First-principles data

an isolated pair of neutral Zn and Sr atoms, lowest electronic state found, spin-unrestricted by scalar-relativistic r2SCAN => difference between the numbers of majority- and minority-spin electrons at 0.6 Å 4, difference between the numbers of majority- and minority-spin electrons at 0.7 Å 2, difference between the numbers of majority- and minority-spin electrons at 0.8 Å 2, difference between the numbers of majority- and minority-spin electrons at 0.9 Å 2, difference between the numbers of majority- and minority-spin electrons at 1 Å 2, difference between the numbers of majority- and minority-spin electrons at 1.1 Å 2
an isolated pair of neutral Mg and Mn atoms, lowest electronic state found, spin-unrestricted by scalar-relativistic Hartree-Fock (remark: unlike r2SCAN's) => difference between the numbers of majority- and minority-spin electrons at 1.3 Å 5, difference between the numbers of majority- and minority-spin electrons at 1.4 Å 5, difference between the numbers of majority- and minority-spin electrons at 1.5 Å 5, difference between the numbers of majority- and minority-spin electrons at 1.6 Å 5, difference between the numbers of majority- and minority-spin electrons at 1.8 Å 7, difference between the numbers of majority- and minority-spin electrons at 2 Å 7
La–Ir pair (neutral atoms, isolated), lowest-lying state found, unrestricted orbitals by scalar-relativistic ωB97M-V (remark: unlike r2SCAN's) => difference between the numbers of majority- and minority-spin electrons at 0.6 Å 2
Tc–Tl pair (neutral atoms, isolated), lowest-lying state found, unrestricted orbitals by scalar-relativistic r2SCAN => difference between the numbers of majority- and minority-spin electrons at 1.5 Å 2, difference between the numbers of majority- and minority-spin electrons at 1.6 Å 2, difference between the numbers of majority- and minority-spin electrons at 1.8 Å 4, difference between the numbers of majority- and minority-spin electrons at 2 Å 4
Lu–Tl pair (neutral atoms, isolated), lowest-lying state found, unrestricted orbitals by scalar-relativistic ωB97M-V (remark: unlike r2SCAN's) => difference between the numbers of majority- and minority-spin electrons at 0.6 Å 0.00, difference between the numbers of majority- and minority-spin electrons at 0.8 Å 0.00, difference between the numbers of majority- and minority-spin electrons at 0.9 Å 0.00, difference between the numbers of majority- and minority-spin electrons at 1.2 Å 2, difference between the numbers of majority- and minority-spin electrons at 1.3 Å 2, difference between the numbers of majority- and minority-spin electrons at 1.4 Å 2
Mg–Y pair (neutral atoms, isolated), lowest-lying state found, unrestricted orbitals by scalar-relativistic Hartree-Fock (remark: unlike r2SCAN's) => difference between the numbers of majority- and minority-spin electrons at 2.4 Å 1, difference between the numbers of majority- and minority-spin electrons at 2.6 Å 1, difference between the numbers of majority- and minority-spin electrons at 2.8 Å 1
Cl–Ru pair (neutral atoms, isolated), lowest-lying state found, unrestricted orbitals by scalar-relativistic Hartree-Fock (remark: unlike r2SCAN's) => difference between the numbers of majority- and minority-spin electrons at 2 Å 5
Kr–Zr pair (neutral atoms, isolated), lowest-lying state found, unrestricted orbitals by scalar-relativistic r2SCAN => difference between the numbers of majority- and minority-spin electrons at 0.3 Å 2, difference between the numbers of majority- and minority-spin electrons at 0.35 Å 0.00, difference between the numbers of majority- and minority-spin electrons at 0.4 Å 0.00, difference between the numbers of majority- and minority-spin electrons at 0.45 Å 0.00, difference between the numbers of majority- and minority-spin electrons at 0.5 Å 2, difference between the numbers of majority- and minority-spin electrons at 0.6 Å 0.00
O–Ne pair (neutral atoms, isolated), lowest-lying state found, unrestricted orbitals by scalar-relativistic r2SCAN => difference between the numbers of majority- and minority-spin electrons at 0.7 Å 0.00, difference between the numbers of majority- and minority-spin electrons at 0.8 Å 0.00, difference between the numbers of majority- and minority-spin electrons at 0.9 Å 0.00, difference between the numbers of majority- and minority-spin electrons at 1 Å 0.00, difference between the numbers of majority- and minority-spin electrons at 1.1 Å 0.00, difference between the numbers of majority- and minority-spin electrons at 1.2 Å 0.00
Ar–Tc pair (neutral atoms, isolated), lowest-lying state found, unrestricted orbitals by scalar-relativistic LDA (remark: unlike r2SCAN's) => difference between the numbers of majority- and minority-spin electrons at 1.2 Å 1, difference between the numbers of majority- and minority-spin electrons at 2 Å 3
P–Fe pair (neutral atoms, isolated), lowest-lying state found, unrestricted orbitals by scalar-relativistic MP2 (remark: unlike r2SCAN's) => difference between the numbers of majority- and minority-spin electrons at 0.5 Å 1, difference between the numbers of majority- and minority-spin electrons at 1.2 Å 1, difference between the numbers of majority- and minority-spin electrons at 1.5 Å 5, difference between the numbers of majority- and minority-spin electrons at 1.6 Å 5, difference between the numbers of majority- and minority-spin electrons at 1.8 Å 1
Nb–Cd pair (neutral atoms, isolated), lowest-lying state found, unrestricted orbitals by scalar-relativistic Hartree-Fock (remark: unlike r2SCAN's) => difference between the numbers of majority- and minority-spin electrons at 1.1 Å 5, difference between the numbers of majority- and minority-spin electrons at 1.2 Å 5
F–V pair (neutral atoms, isolated), lowest-lying state found, unrestricted orbitals by scalar-relativistic r2SCAN (remark: spin-contaminated, so the true ground state's may differ) => difference between the numbers of majority- and minority-spin electrons at 0.5 Å 0.00
F–Ti pair (neutral atoms, isolated), lowest-lying state found, unrestricted orbitals by scalar-relativistic CCSD(T) (remark: unlike r2SCAN's) => difference between the numbers of majority- and minority-spin electrons at 1 Å 1, difference between the numbers of majority- and minority-spin electrons at 1.4 Å 1, difference between the numbers of majority- and minority-spin electrons at 1.5 Å 1
Ni–Pt pair (neutral atoms, isolated), lowest-lying state found, unrestricted orbitals by scalar-relativistic ωB97M-V (remark: unlike r2SCAN's) => difference between the numbers of majority- and minority-spin electrons at 1.1 Å 0.00, difference between the numbers of majority- and minority-spin electrons at 1.2 Å 0.00, difference between the numbers of majority- and minority-spin electrons at 1.3 Å 0.00
Co–Zn pair (neutral atoms, isolated), lowest-lying state found, unrestricted orbitals by scalar-relativistic r2SCAN => difference between the numbers of majority- and minority-spin electrons at 0.6 Å 1, difference between the numbers of majority- and minority-spin electrons at 0.7 Å 1, difference between the numbers of majority- and minority-spin electrons at 1 Å 1, difference between the numbers of majority- and minority-spin electrons at 1.1 Å 1, difference between the numbers of majority- and minority-spin electrons at 1.2 Å 1, difference between the numbers of majority- and minority-spin electrons at 1.3 Å 1